Computed values

We ran rev-vdW-DF2 on a bilayer of GaSe-type In2SeTe (Se-In-In-Te from the bottom) sliding from AbbA BccB to AbbA CaaC stacking (atomic planes listed from the bottom, A/B/C for anions and a/b/c for cations) (remark: not checked against measurements) and found that its lattice constant (fixed at the lone layer's) is 4.183 Å, its change in the electrostatic potential step (vacuum above minus below) is 34.6 mV and its switchable 2D polarization (half the magnitude of the change in the vertical dipole per area) is 0.153 pC/m.